Simulation summary

* ScNi2RuC (space group P4/mmm): DFT (r2SCAN) principal EFG component V_zz at the Sc site 2.62 ×10²¹ V/m², η of the EFG at Sc 0.00, Sc quadrupolar coupling constant C_Q (absolute value) 13.9 MHz, highest NQR transition frequency for Sc 2.98 MHz, principal EFG component V_zz at the Ni site -1.89 ×10²¹ V/m², η of the EFG at Ni 0.06
* Mn4Rh3Pt (space group R-3m): DFT (r2SCAN) K_0 176 GPa
* scandium orthotantalate (space group Pnc2): DFT (r2SCAN) pressure derivative of the band gap 2.7 meV/GPa, calculated band gap volume deformation potential -0.50 eV, calculated rate of change of the minimum vertical gap with the natural logarithm of volume -0.50 eV, bulk modulus −V(∂P/∂V) 185 GPa
* Co4YCa (space group F-43m): DFT (r2SCAN) atomic volume 15.5 A^3/atom
* Zn3Ti2Hf (space group P-3m1): DFT (r2SCAN) colour parameter L* 78, CIE 1976 a* coordinate 0.00, b* value 6, CIELAB chroma C* 6
* PbKCsO3 (space group C2/c): r²SCAN with spin–orbit coupling spin splitting ΔE_VB 0.00 meV, spin-splitting parameter α of the valence band 0.00 eV Å, conduction-electron spin splitting 0.00 meV, k-linear conduction-band spin-splitting coefficient 0.00 eV Å
* Sr2SnBiAs (space group P21/m): r²SCAN+rVV10 number of 5s electrons per tin atom in filled states 1.6, centroid of the occupied Sn 5s PDOS (E_VBM = 0) -7.09 eV, number of 5p electrons per tin atom in filled states 2.8, number of 6s electrons per bismuth atom in filled states 1.8, centroid of the occupied Bi 6s PDOS (E_VBM = 0) -10.65 eV, number of 6p electrons per bismuth atom in filled states 3.9
* SnPt2Ba2 (space group C2/c): DFT (r2SCAN) ε_1 at 633 nm 0.92, ε″(633 nm) 16
* EuCsS2 (space group P63/mmc): r²SCAN+rVV10 R(450 nm) 16 %, R(550 nm) 14 %, R(633 nm) 14 %, R(650 nm) 14 %
* K3AgCr2O8 (space group P-3m1): DFT (r2SCAN) principal EFG component V_zz at the Ag site -4.03 ×10²¹ V/m², η of the EFG at Ag 0.00, principal EFG component V_zz at the Cr site -1.55 ×10²¹ V/m², η of the EFG at Cr 0.00, Cr quadrupolar coupling constant C_Q (absolute value) 5.61 MHz, highest NQR transition frequency for Cr 2.81 MHz
* NiSc3N (space group Cmcm): DFT (r2SCAN) density of states at the Fermi energy 0.64 per eV per atom
* Ru7Ti4Ge6 (space group Im-3m): DFT (r2SCAN) 3d-projected local density of states at the Fermi level per eV per titanium atom 0.12, 4d-projected local density of states at the Fermi level per eV per ruthenium atom 0.13, 4s-projected local density of states at the Fermi level per eV per germanium atom 0.001, 4p-projected local density of states at the Fermi level per eV per germanium atom 0.038